Calculated properties

Crystal; Symmetry; System; Theory; Remark; Result
c-silicon; -; substitutional gallium impurity adjacent to interstitial iron (Ga_Si–Fe_i), lowest-energy configuration for each charge state; HSE06; -; "relaxation volume (charge +1, Fermi level at the valence band top) 10.1 Å³; relaxation volume (charge +1, Fermi level at the conduction band bottom) 7.3 Å³; slope of the formation energy with tensile biaxial strain in the (001) plane (charge +1, Fermi level at the valence band top, minimum over orientations) -79 meV/%; slope of the formation energy with tensile biaxial strain in the (001) plane (charge +1, Fermi level at the valence band top, maximum over orientations) -76 meV/%; slope of the formation energy with tensile strain under uniaxial stress along [110] (charge +1, Fermi level at the valence band top, minimum over orientations) -45 meV/%; slope of the formation energy with tensile strain under uniaxial stress along [110] (charge +1, Fermi level at the valence band top, maximum over orientations) -25 meV/%"
beta-Ga2O3; C2/m; Ge on Ga's site next to Ti on Ga's site, charge +1, spin 1/2, on the Ga site with 4 O at a mean 1.84 Å and the Ga site with 6 O at a mean 2.00 Å, about C1 symmetry, nucleus: Ti with 6 O at 1.96 to 2.13 Å, part of the defect and with the most spin; r2SCAN on HSE06 geometries; "transition-metal guests' couplings missed their lab check; the orbital term is left out, and may be large; in a test radical the isotropic part was over 25% off the all-electron value"; axial ⁴⁷Ti hyperfine coupling b (A∥ = a + 2b) 16.2 MHz
Langmuir–Hinshelwood step Ni(tmeda)Cl2* + B* → Ni(tmeda)Cl* + BCl* on Ni(111); -; tmeda: tetramethylethylenediamine; harmonic transition-state theory on optB88-vdW//rev-vdW-DF2; "the same calculation in rev-vdW-DF2 missed its lab check on barriers; the path may rise further; only an estimate, as no saddle converged"; "log10 of the forward rate constant in s⁻¹ (200 °C, per site at unit coverages) 10.3; log10 of the forward rate constant in s⁻¹ (300 °C, per site at unit coverages) 10.6; log10 of the forward rate constant in s⁻¹ (400 °C, per site at unit coverages) 10.7; log10 of the backward rate constant in s⁻¹ (300 °C, per site at unit coverages) -3.6"
bare monoclinic ZrO2(001); -; ordered monolayer of the sulfonic acid C6H6O3S (R-SO3H → RSO3* + H*, R = phenyl, H* on a surface anion), 3.73 molecules per nm², 1 per cell; r2SCAN+rVV10 on rev-vdW-DF2 geometries; "this kind of calculation missed its lab check; such changes were mostly too negative; the surface may rebuild to a lower form; includes a rearrangement of the surface"; change in work function on coating (the step in the vacuum level, with no band bending) -2.06 eV
Ag at the coincidence interface of Cu(111) with two sheets of 2H-MoS2; -; 1 solute per 1.04 nm², 19:12 surface unit cell match, twist angle 6.6°, MoS2 strain -0.2% and -0.2%; rev-vdW-DF2; "the same calculation in r2SCAN missed its lab check; an idealized interface, with no sites tried inside the MoS2; includes a transfer of charge that parted faces wouldn't have"; Rice-Wang change in the work of separation per solute atom (negative if embrittling) (solute on the MoS2 fracture surface) 1.81 eV
WC; P-6m2; F trapped at a vacancy of W, F next to 2 W and 6 C, including the vacancy's formation, F taken from F2 gas, removed W referred to the pure element; PBEsol on rescaled r2SCAN geometries; not checked against measurements; "solution energy (without zero-point energy) 5.72 eV; solution energy (with zero-point energy from r2SCAN) 5.77 eV"
thermal atomic layer deposition of rhodium from [Rh(C2H4)2(acac)] and Al(CH3)3 on the Rh(100) surface; -; doses: 10 Pa for 2 s then 100 Pa for 10 s, with 5 s purges, acac: acetylacetonate; a mean-field microkinetic model on r2SCAN+rVV10//rev-vdW-DF2 (worse than guessing on published processes); "this model missed its lab check; the model has no sink for the precursor's carbon, so any that stays limits growth; saturation is unsure, as dense layers rebuild the surface; no growth of Rh, with solid C favoured; that may be false, as this functional puts deposition too far uphill"; "net Rh growth per cycle (100 °C) 0.00 atoms/nm²; net Rh growth per cycle (200 °C) 0.00 atoms/nm²; net Rh growth per cycle (300 °C) 0.00 atoms/nm²; net Rh growth per cycle (400 °C) 0.00 atoms/nm²"
F⁻-induced In–N bond scission in the InN model cluster InCl2(H2O)-NHIn(OH)2(H2O) in water; -; plus 3 explicit H2O, etchant conc. 1 M, route beginning with attachment of the incoming group to the metal; r2SCAN-D4/SMD//B3LYP-D4; "this method missed its lab check; the change with temperature is unreliable; the metal has fewer neighbors than in many solids, so may react far more easily than its film; the metal may hold too few waters; ωB97M-V's barriers on metals are below measured ones; forms with a further bridge, which can be much lower, were left out"; log10 of the Eyring rate per bond in s⁻¹ (80 °C, 1 mol/L of etchant) 2.8
bare β-Si3N4(0001); -; reaction Ti(NMe2)4 → Ti(NMe2)3* + NMe2* (dissociative adsorption), 1.50 nm² cell; rev-vdW-DF2//r2SCAN+rVV10; not checked against measurements; "adsorption energy before reaction (negative if bound) -5.41 eV; reaction energy (from the separated reactants to the product, at the best site found) -5.23 eV"
gaseous MeCpH; -; name: 1-methylcyclopentadiene; binary-encounter-Bethe (BEB) theory on G0W0 levels//ωB97X-D3(BJ); not checked against measurements; "electron-impact ionization rate coefficient (Maxwellian electrons, kT = 2 eV) 5.4e-16 m³/s; electron-impact ionization rate coefficient (Maxwellian electrons, kT = 3 eV) 3.7e-15 m³/s; electron-impact ionization rate coefficient (Maxwellian electrons, kT = 5 eV) 2.2e-14 m³/s; electron-impact ionization rate coefficient (Maxwellian electrons, kT = 10 eV) 1.1e-13 m³/s"
pristine (100) face of MgO; -; ordered monolayer of the sulfonic acid C10H5F17O3S (R-SO3H → RSO3* + H*, R = 1H,1H,2H,2H-perfluorodecyl, H* on a surface anion); optB88-vdW on rev-vdW-DF2 geometries; "not checked against measurements; a small difference, which magnifies errors"; "reaction energy per added molecule (on going from 2.84 to 3.25 per nm², negative if favourable) -3.6 eV; reaction energy per added molecule (on going from 3.25 to 3.79 per nm², negative if favourable) -4.5 eV"
gas-phase reaction between HfCl4 and SiHCl yielding the insertion product Hf(SiHCl2)Cl3; -; -; collision theory for hard spheres 5 Å across; "not checked against measurements; no saddle was found, and the real rate may be far lower; may be far slower at low pressure"; "log10 of an upper bound on the rate constant in cm³ molecule⁻¹ s⁻¹ (100 °C, high-pressure limit) -9.5; log10 of an upper bound on the rate constant in cm³ molecule⁻¹ s⁻¹ (200 °C, high-pressure limit) -9.5; log10 of an upper bound on the rate constant in cm³ molecule⁻¹ s⁻¹ (300 °C, high-pressure limit) -9.4; log10 of an upper bound on the rate constant in cm³ molecule⁻¹ s⁻¹ (400 °C, high-pressure limit) -9.4"